DFT results

We ran r2SCAN meta-GGA on hexagonal WNiP (space group P6̄2m, no. 189) and found that its SC transition temperature (mu star = 0.10) is 13 K and its SC transition temperature (mu star = 0.16) is 8.4 K.
When Np (space group Pnma) is calculated with r2SCAN meta-GGA, the SC transition temperature (mu star = 0.10) is 1.7 K and the SC transition temperature (mu star = 0.16) is 0.51 K.
We ran PBEsol with spin–orbit coupling on tetragonal LaOsSi₃ (space group I4mm, no. 107) and found that its SC transition temperature (mu star = 0.10) is 1.7 K and its SC transition temperature (mu star = 0.16) is 0.39 K.
We ran r2SCAN meta-GGA on cubic La₆Mg₂₃C (space group Fm3̄m, no. 225) and found that its SC transition temperature (mu star = 0.10) is 2.5 K and its SC transition temperature (mu star = 0.16) is 0.94 K.